Computed values

| formula | symmetry | system | method | remark | result |
|---|---|---|---|---|---|
| orthorhombic zirconium(IV) oxide | Pca21, No. 29 | Nb_Zr center | r2SCAN meta-GGA | - | shortest Nb–O separation, defect charge -1 2.11 Å; Nb off-site displacement, q = -1 0.05 Å |
| corundum-type gallium sesquioxide | - | Nb_Ga center | r2SCAN meta-GGA | this charge state isn't settled | shortest Nb–O separation, defect charge +1 1.90 Å; Nb off-site displacement, q = +1 0.06 Å |
| B-ditantalum pentoxide | - | Nb_Ta center | r2SCAN meta-GGA | this charge state isn't settled | shortest Nb–O separation, defect charge +2 1.81 Å; Nb off-site displacement, q = +2 0.24 Å |
| rhombohedral IGZO | R3m, No. 160 | Nb_Ga center | HSE06 hybrid DFT | - | shortest Nb–O separation, defect charge +2 1.88 Å; Nb off-site displacement, q = +2 0.01 Å |
| tetragonal hafnium(IV) silicate | I41/amd, No. 141 | Nb_Hf center | r2SCAN meta-GGA | - | shortest Nb–O separation, defect charge 0 2.13 Å; Nb off-site displacement, q = 0 0.00 Å; shortest Nb–O separation, defect charge -1 2.13 Å; Nb off-site displacement, q = -1 0.17 Å |
| magnesium monoxide | - | Nb_Mg center | HSE06 hybrid DFT | - | shortest Nb–O separation, defect charge 0 2.21 Å; Nb off-site displacement, q = 0 0.00 Å |
| corundum (aluminum(III) oxide) | - | Nb_Al center | r2SCAN meta-GGA | - | shortest Nb–O separation, defect charge +1 1.90 Å; Nb off-site displacement, q = +1 0.10 Å; shortest Nb–O separation, defect charge 0 2.04 Å; Nb off-site displacement, q = 0 0.10 Å; shortest Nb–O separation, defect charge -1 2.11 Å; Nb off-site displacement, q = -1 0.04 Å |
| ceria (ceric oxide) | Fm-3m, No. 225 | Nb_Ce center | r2SCAN meta-GGA | this charge state isn't settled | shortest Nb–O separation, defect charge +2 1.92 Å; Nb off-site displacement, q = +2 0.13 Å; shortest Nb–O separation, defect charge 0 1.92 Å; Nb off-site displacement, q = 0 0.03 Å |
| Si2ON2 | Cmc21 | Nb on Si's site | r2SCAN meta-GGA | - | shortest Nb–O separation, defect charge +1 1.86 Å; Nb off-site displacement, q = +1 0.12 Å; shortest Nb–O separation, defect charge 0 1.89 Å; Nb off-site displacement, q = 0 0.23 Å; shortest Nb–O separation, defect charge -1 1.94 Å; Nb off-site displacement, q = -1 0.31 Å |
| rutile (titanium(IV) oxide) | - | Nb_Ti center | DD-RSH-CAM | - | shortest Nb–O separation, defect charge +1 1.95 Å; Nb off-site displacement, q = +1 0.01 Å; shortest Nb–O separation, defect charge 0 1.90 Å; Nb off-site displacement, q = 0 0.04 Å |
| cubic Y2O3 | Ia-3 | Nb on Y's site, on the 8a site with 6 O neighbours at a mean 2.28 Å | DD-RSH-CAM | this charge state isn't settled | shortest Nb–O separation, defect charge +2 2.00 Å; Nb off-site displacement, q = +2 0.00 Å; shortest Nb–O separation, defect charge +1 2.09 Å; Nb off-site displacement, q = +1 0.00 Å; shortest Nb–O separation, defect charge 0 2.18 Å; Nb off-site displacement, q = 0 0.00 Å |